Q: What does HSE06 hybrid DFT give for the (100) surface of LaCoBN (P4/nmm) (9.2 Å film) (remark: doubtful: it includes the strain energy of another functional's geometry)?
A: The surface energy γ is 1.95 J/m².

Task: estimate the HSE06 hybrid DFT result for SrCu<sub>2</sub>AsSb (100) (P4/nmm) (4.4 Å film) (remark: doubtful: it includes the strain energy of another functional's geometry).
Answer: surface energy γ 0.65 J/m²

Task: estimate the MS-PBEl result for the (100) surface of MgCdS2 (Pna21) (7.1 Å film) (remark: doubtful: it includes the strain energy of another functional's geometry).
Answer: surface energy γ 0.40 J/m²

Q: What does DFT (PBEsol) give for YSc<sub>8</sub> (110) (I4/mmm) (13.8 Å film)?
A: The surface energy γ is 1.28 J/m².